{"compound": "fluorine interstitial defect in a-Ga-Zn-O, Ga/Zn = 5/1", "system": "mean over sites, Fermi level at the conduction band minimum, against ½F2", "method": "r2SCAN meta-GGA", "remark": "a learned potential made the glass; not checked against measurements", "energy of formation for charge state -1 [eV]": -3.61}
{"compound": "RhO(chd) adsorbed on Rh(100)", "system": "chd: 1,3-cyclohexadiene", "method": "RPBE//rev-vdW-DF2", "remark": "the same calculation in rev-vdW-DF2 missed its lab check", "formation energy referenced to solid Rh and gas-phase CH4, H2O and H2 [eV]": 7.70}
{"compound": "a Ga vacancy near the interface of pseudomorphic Al0.5Ga0.5N on GaN(0001)", "system": "1.0 Å into the GaN from interface 1, the Ga face, (0001), of GaN against Al0.5Ga0.5N, at a site bonded to 4 N, Fermi level at the VBM of GaN, against α-Ga", "method": "HSE06 hybrid DFT", "remark": "one site in one model; the defect moves or rebonds away from this site; includes a wider rearrangement of the stack; a hybrid's energy for a metal is a doubtful reference; not checked against measurements", "formation energy for a defect charge of +3 [eV]": 5.35}
{"compound": "interstitial O near the interface of SiO2 on Si(001) under 1.5% biaxial tension", "system": "5.1 Å into the amorphous SiO2 from interface 2, bonded to 1 O + 1 Si at charge 0, bonded to 2 Si at charge -2, Fermi level at the VBM of Si, against O2 molecules", "method": "HISS", "remark": "one site in one model; not checked against measurements", "formation energy for a defect charge of 0 [eV]": 1.38}
{"compound": "Mo(NH3)(PF3)3 on β-Mo2N(001) with both Mo and N atoms in the terminating layer", "method": "optB88-vdW//rev-vdW-DF2", "remark": "the same calculation in rev-vdW-DF2 missed its lab check; some starts fell apart, so it may be short-lived", "ΔE_f (vs. Mo(s), HF(g), PH3(g), NH3(g), H2(g)) [eV]": -8.63}
{"compound": "CH3CH2CH2CH2(ads) on TiSi(210) (Si-term., b < c < a)", "method": "optB88-vdW//rev-vdW-DF2", "remark": "the same calculation in rev-vdW-DF2 missed its lab check", "ΔE_form (ref. CH4(g) and H2(g)) [eV]": 2.07}
{"compound": "substitutional N on the O site in amorphous In-Ga-O (In:Ga = 1:5)", "system": "mean over sites, E_F = E_CBM, vs. ½N2 and ½O2", "method": "HSE06 (relaxed in HSE06)", "remark": "a learned potential made the glass; not checked against measurements, and a related check on crystals missed", "energy of formation for charge state +1 [eV]": 5.88, "energy of formation for charge state 0 [eV]": 4.57, "energy of formation for charge state -1 [eV]": 3.41}
{"compound": "CH3O adsorbate on the Ru(0001) slab with a pre-existing adlayer of 1.3 Cp rings/nm²", "system": "A = 1.59 nm²", "method": "rev-vdW-DF2", "remark": "this method missed its lab check on clean surfaces", "reaction energy to form it from the gases CH4, H2O and H2 [eV]": 0.43}
{"compound": "CH2CHCH2 adsorbed on Ni-terminated δ-Ni2Si(100) (axes b < a < c) precovered with 11.5 Si per nm²", "system": "1.05 nm² cell", "method": "optB88-vdW//rev-vdW-DF2", "remark": "the same calculation in rev-vdW-DF2 missed its lab check on clean surfaces; the surface itself rearranges", "ΔE_form (ref. CH4(g) and H2(g)) [eV]": 1.27, "ΔE_ads relative to the clean surface (positive = weaker adsorption) [eV]": -0.68}
{"compound": "Cp adsorbed on Si-terminated HfSi(210) (axes b < c < a)", "method": "rev-vdW-DF2", "remark": "this method missed its lab check", "ΔE_form (ref. CH4(g) and H2(g)) [eV]": 4.41}
{"compound": "near-interface F interstitial in Si4O5N2/Si(001)", "system": "interface 2, 0.6 Å deep in a-Si4O5N2, charge +1 with 1 Si neighbours, charge -1 with 1 Si neighbours, Fermi energy at the silicon valence-band top, F2-molecule reservoir", "method": "HISS", "remark": "one site in one model; includes a wider rearrangement of the stack; not checked against measurements", "formation energy for a defect charge of +1 [eV]": -4.49}
{"compound": "F on O's site in amorphous In-Ga-Zn oxide (In:Ga:Zn = 1:3:2)", "system": "at an O site originally bonded to Ga at 1.85 Å, In at 2.06 Å, In at 2.12 Å, Zn at 2.47 Å, Fermi level at the conduction band minimum, against ½F2 and ½O2", "method": "HISS", "remark": "a learned potential made the glass; not checked against measurements; one site in one model; it settled at another place or with other bonds", "energy of formation for charge state +1 [eV]": -0.71}
{"compound": "interstitial H near the interface of SiO2 on the polar faces of Al0.25Ga0.75N", "system": "0.0 Å into the amorphous SiO2 from interface 2, the N face, (000-1), of Al0.25Ga0.75N against SiO2, bonded to 1 O at charge +1, bonded to 1 N at charge -1, Fermi level at the VBM of Al0.25Ga0.75N, against H2 molecules", "method": "HSE06 hybrid DFT", "remark": "one site in one model; the H stays a proton, with its electrons on the stack's own atoms; not checked against measurements", "formation energy for a defect charge of 0 [eV]": 0.74, "formation energy for a defect charge of -1 [eV]": 3.75}
{"compound": "interstitial Zn near the a-SiO2/a-InGaZnO4 interface in structure model 2", "system": "0.7 Å into the amorphous SiO2 from interface 1, bonded to 4 O at charge +2, bonded to 4 O at charge 0, Fermi level at the VBM of amorphous InGaZnO4, against hcp Zn", "method": "HISS", "remark": "one site in one model; not converged with the cell's size; a hybrid's energy for a metal is a doubtful reference; not checked against measurements", "formation energy for a defect charge of +1 [eV]": -2.57}
{"compound": "interstitial H in the near-interface region of the HfO2/In-terminated InP(001) system", "system": "0.5 Å into the amorphous HfO2 from interface 2, the lower cation-terminated (001) face of InP against HfO2, bonded to 1 H at charge +1, bonded to 1 Hf + 1 In at charge -1, Fermi level at the VBM of InP, against H2 molecules", "method": "r2SCAN meta-GGA", "remark": "one site in one model; the defect moves or rebonds away from this site; not checked against measurements", "formation energy for a defect charge of +1 [eV]": -1.38}
{"compound": "interstitial O near the interface of monoclinic ZrO2(001) on amorphous SiO2", "system": "2.4 Å into the monoclinic ZrO2 from interface 1, bonded to 1 O at charge +2, bonded to 1 Si + 1 Zr at charge -2, Fermi level at the VBM of monoclinic ZrO2, against O2 molecules", "method": "r2SCAN meta-GGA", "remark": "one site in one model; includes a wider rearrangement of the stack; the defect moves or rebonds away from this site; not converged with the cell's size; its depth differs with its charge; not checked against measurements", "formation energy for a defect charge of +2 [eV]": -2.00}